DFT results

amorphous InGaZnO4 quenched at 270 K/ps, Ga atom (bonded to 5 O; 3.44 Å from the defect) at an O vacancy with one H 2.3 Å away (charge -1; as H on metal; the missing O was bonded to 2 In and 2 Zn; the metals nearest to the vacant site are Zn at 1.6 Å, In at 1.8 Å, Zn at 1.9 Å, In at 2.3 Å and Ga at 3.4 Å) by LAK on r2SCAN geometries (remark: such values missed their lab check; a learned potential made the glass; it may ionize in a larger cell; metals trap two of the electrons, and in HSE06 such forms are almost never as stable as charge +1) → gallium-71 quadrupolar coupling C_Q 23.5 MHz
In-Ga-Zn oxide (amorphous, 1:1:2 metal atomic ratio), Ga atom (with a share of the trapped electrons; neighbours O at 1.91, 1.94 and 1.94 Å; nearest metal Ga at 2.44 Å; 1.54 Å from the defect) at an O vacancy holding one H (charge -1; as H on metal; the missing O was bonded to 2 Ga and 1 Zn; nearest metals Ga at 1.5 Å, Ga at 1.7 Å, Zn at 2.1 Å, Zn at 3.2 Å and Zn at 3.4 Å) by HSE06 on r2SCAN geometries (remark: such values missed their lab check; a learned potential made the glass; metals trap two of the electrons, and in HSE06 such forms are almost never as stable as charge +1) → gallium-71 quadrupolar coupling C_Q -30.0 MHz, quadrupolar asymmetry 0.23
amorphous In-Ga-O with In:Ga = 2:1, Ga atom (bonded to 5 O at 1.88 to 1.95 Å), non-defective cell, melt-quench realization 7 by LAK on r2SCAN geometries (remark: such values missed their lab check; a learned potential made the glass) → gallium-71 quadrupolar coupling C_Q 20.6 MHz
In-Ga-Zn oxide (amorphous, 1:3:6 metal atomic ratio), Ga atom (bonded to 4 O at 1.83 to 1.91 Å) (the lower in coupling of 2 such), non-defective cell, melt-quench realization 5 by LAK on r2SCAN geometries (remark: such values missed their lab check; a learned potential made the glass) → gallium-71 quadrupolar coupling C_Q 11.1 MHz
In-Ga-Zn oxide (amorphous, 2:3:1 metal atomic ratio), Ga atom (bonded to 4 O at 1.84 to 1.92 Å) (the higher in coupling of 2 such), non-defective cell, melt-quench realization 7 by r2SCAN with semicore states (remark: such values missed their lab check; a learned potential made the glass; the sign means little, as η is near 1) → gallium-71 quadrupolar coupling C_Q 20.5 MHz
amorphous Ga-Zn oxide (Ga:Zn = 1:5), Ga atom (bonded to 4 O; 3.14 Å from the defect) at an O vacancy (charge +2; the missing O was bonded to 1 Ga and 2 Zn; nearest metals Zn at 2.0 Å, Zn at 2.7 Å, Ga at 2.7 Å, Zn at 2.8 Å and Zn at 3.0 Å) by HSE06 on r2SCAN geometries (remark: such values missed their lab check; a learned potential made the glass; includes a lasting rearrangement of the glass) → gallium-71 quadrupolar coupling C_Q 15.4 MHz
amorphous Ga-Zn-O with Ga:Zn = 2:1, Ga atom (bonded to 5 O; 3.58 Å from the defect) at an O vacancy (charge +2; the missing O was bonded to 2 Ga and 1 Zn; nearest metals Zn at 1.9 Å, Ga at 1.9 Å, Ga at 3.0 Å, Zn at 3.3 Å and Ga at 3.5 Å) by DFT-r2SCAN (remark: such values missed their lab check; a learned potential made the glass) → gallium-71 quadrupolar coupling C_Q 14.3 MHz, quadrupolar asymmetry 0.48
amorphous In-Ga oxide (In:Ga = 1:5), Ga atom (bonded to 4 O; 3.98 Å from the defect) at an O vacancy (charge +2; the missing O was bonded to 3 Ga; nearest metals Ga at 2.2 Å, Ga at 2.6 Å, Ga at 2.9 Å, Ga at 3.1 Å and Ga at 3.1 Å) by HSE06 on r2SCAN geometries (remark: such values missed their lab check; a learned potential made the glass) → gallium-71 quadrupolar coupling C_Q -18.1 MHz
amorphous In-Ga-Zn oxide (In:Ga:Zn = 3:2:1), Ga atom (with a share of the trapped electrons; neighbours O at 1.92, 1.94 and 1.96 Å; nearest metal In at 2.70 Å; 2.84 Å from the defect) at an O vacancy holding one H (charge -1; as H on metal; the missing O was bonded to 1 In and 2 Ga; nearest metals Ga at 1.8 Å, In at 2.4 Å, Ga at 2.8 Å, In at 3.4 Å and Ga at 3.5 Å) by LAK on r2SCAN geometries (remark: such values missed their lab check; a learned potential made the glass; it may ionize in a larger cell; metals trap two of the electrons, and in HSE06 such forms are almost never as stable as charge +1) → gallium-71 quadrupolar coupling C_Q -19.3 MHz, quadrupolar asymmetry 0.86
In-Ga-Zn oxide (amorphous, 1:2:1 metal atomic ratio), Ga atom (bonded to 4 O; 3.63 Å from the defect) at an O vacancy (charge +2; the missing O was bonded to 2 In, 1 Ga and 1 Zn; nearest metals Ga at 2.1 Å, In at 2.3 Å, Zn at 2.6 Å, In at 3.1 Å and Zn at 3.3 Å) by DFT-r2SCAN (remark: such values missed their lab check; a learned potential made the glass) → gallium-71 quadrupolar coupling C_Q -16.4 MHz, quadrupolar asymmetry 0.87
In-Ga-Zn oxide (amorphous, 1:3:2 metal atomic ratio), Ga atom (bonded to 5 O; 3.58 Å from the defect) at an O vacancy holding one H (charge -1; as H on metal; the missing O was bonded to 2 Ga and 2 Zn; nearest metals Ga at 1.8 Å, Zn at 2.2 Å, Ga at 2.4 Å, Zn at 3.3 Å and Ga at 3.6 Å) by HSE06 on r2SCAN geometries (remark: such values missed their lab check; a learned potential made the glass; metals trap two of the electrons, and in HSE06 such forms are almost never as stable as charge +1) → gallium-71 quadrupolar coupling C_Q -14.1 MHz
amorphous In-Ga-Zn oxide (In:Ga:Zn = 1:4:1), Ga atom (bonded to 4 O and 1 H; to 4 O without the defect; 2.12 Å from the defect) at interstitial H (charge -1; as H on metal; nearest metals Ga at 1.6 Å, Ga at 2.1 Å, In at 3.1 Å, Ga at 3.3 Å and Ga at 3.4 Å) by HSE06 on r2SCAN geometries (remark: such values missed their lab check; a learned potential made the glass; usually not the lowest form at this charge; includes a lasting rearrangement of the glass) → gallium-71 quadrupolar coupling C_Q 24.8 MHz
amorphous In-Ga oxide (In:Ga = 1:2), Ga atom (bonded to 4 O at 1.83 to 1.88 Å), defect-free, quenched sample 8 by LAK on r2SCAN geometries (remark: such values missed their lab check; a learned potential made the glass) → gallium-71 quadrupolar coupling C_Q -12.2 MHz
amorphous Ga-Zn-O with Ga:Zn = 5:1, Ga atom (neighbours O at 1.84, 1.85 and 1.86 Å; H at 1.58 Å; nearest metal Ga at 3.00 Å; 1.58 Å from the defect) at interstitial H (charge -1; as H on metal; nearest metals Ga at 1.6 Å, Zn at 1.9 Å, Ga at 3.0 Å, Ga at 3.2 Å and Ga at 3.2 Å) by DFT-r2SCAN (remark: such values missed their lab check; a learned potential made the glass; usually not the lowest form at this charge) → gallium-71 quadrupolar coupling C_Q -5.2 MHz, quadrupolar asymmetry 0.88
amorphous In-Ga oxide (In:Ga = 1:1), Ga atom (bonded to 4 O at 1.82 to 1.89 Å), defect-free, quenched sample 7 by r2SCAN with semicore states (remark: such values missed their lab check; a learned potential made the glass) → gallium-71 quadrupolar coupling C_Q 13.6 MHz
In-Ga-Zn oxide (amorphous, 2:1:1 metal atomic ratio), Ga atom (bonded to 5 O; 3.85 Å from the defect) at interstitial H (charge -1; as H on metal; nearest metals In at 1.8 Å, In at 1.9 Å, Zn at 2.7 Å, Zn at 3.0 Å and In at 3.2 Å) by DFT-r2SCAN (remark: such values missed their lab check; a learned potential made the glass; usually not the lowest form at this charge) → gallium-71 quadrupolar coupling C_Q 14.4 MHz, quadrupolar asymmetry 0.80
amorphous Ga2O3, Ga atom (bonded to 4 O; 3.60 Å from the defect) at interstitial H (charge -1; as H on metal; nearest metals Ga at 1.6 Å, Ga at 2.5 Å, Ga at 3.0 Å, Ga at 3.2 Å and Ga at 3.3 Å) by HSE06 on r2SCAN geometries (remark: such values missed their lab check; a learned potential made the glass; usually not the lowest form at this charge; includes a lasting rearrangement of the glass) → gallium-71 quadrupolar coupling C_Q 9.2 MHz
In-Ga-Zn oxide (amorphous, 2:1:2 metal atomic ratio), Ga atom (bonded to 5 O; 3.86 Å from the defect) at interstitial H (charge -1; as a hydroxyl; nearest metals In at 2.6 Å, In at 2.6 Å, Zn at 2.8 Å, In at 2.9 Å and Zn at 3.1 Å) by LAK on r2SCAN geometries (remark: such values missed their lab check; a learned potential made the glass; it may ionize in a larger cell; metals trap two of the electrons, and in HSE06 such forms are almost never as stable as charge +1) → gallium-71 quadrupolar coupling C_Q 12.9 MHz
In-Ga-Zn oxide (amorphous, 4:1:1 metal atomic ratio), Ga atom (bonded to 4 O at 1.82 to 1.87 Å) (the highest in coupling of 3 such), non-defective cell, melt-quench realization 5 by r2SCAN with semicore states (remark: such values missed their lab check; a learned potential made the glass; the sign means little, as η is near 1) → gallium-71 quadrupolar coupling C_Q 12.0 MHz
amorphous Ga-Zn oxide (Ga:Zn = 1:1), Ga atom (bonded to 4 O; 3.31 Å from the defect) at an O vacancy (charge 0; the missing O was bonded to 2 Ga and 1 Zn; nearest metals Ga at 1.4 Å, Zn at 1.9 Å, Ga at 2.0 Å, Ga at 3.3 Å and Ga at 3.4 Å) by DFT-r2SCAN (remark: such values missed their lab check; a learned potential made the glass) → gallium-71 quadrupolar coupling C_Q 18.9 MHz, quadrupolar asymmetry 0.13
amorphous Ga-Zn-O with Ga:Zn = 1:2, Ga atom (bonded to 4 O; 3.59 Å from the defect) at an O vacancy with one H 2.6 Å away (charge -1; as H on metal; the missing O was bonded to 4 Zn; the metals nearest to the vacant site are Zn at 1.5 Å, Zn at 1.6 Å, Zn at 1.8 Å, Zn at 2.1 Å and Zn at 3.5 Å) by HSE06 on r2SCAN geometries (remark: such values missed their lab check; a learned potential made the glass; metals trap two of the electrons, and in HSE06 such forms are almost never as stable as charge +1) → gallium-71 quadrupolar coupling C_Q 10.9 MHz
In-Ga-Zn oxide (amorphous, 1:1:4 metal atomic ratio), Ga atom (bonded to 4 O at 1.83 to 1.90 Å), non-defective cell, melt-quench realization 6 by r2SCAN with semicore states (remark: such values missed their lab check; a learned potential made the glass) → gallium-71 quadrupolar coupling C_Q 12.3 MHz
amorphous In-Ga-Zn oxide (In:Ga:Zn = 3:1:2), Ga atom (bonded to 4 O; 3.41 Å from the defect) at an O vacancy holding two H (charge +2; as one H on metal and a hydroxyl; the missing O was bonded to 1 In and 2 Zn; nearest metals Zn at 1.9 Å, Zn at 2.0 Å, In at 2.1 Å, In at 3.3 Å and Ga at 3.4 Å) by DFT-r2SCAN (remark: such values missed their lab check; a learned potential made the glass) → gallium-71 quadrupolar coupling C_Q 21.3 MHz, quadrupolar asymmetry 0.20
In-Ga-Zn oxide (amorphous, 2:1:3 metal atomic ratio), Ga atom (bonded to 5 O at 1.88 to 2.11 Å), non-defective cell, melt-quench realization 3 by LAK on r2SCAN geometries (remark: such values missed their lab check; a learned potential made the glass) → gallium-71 quadrupolar coupling C_Q -5.8 MHz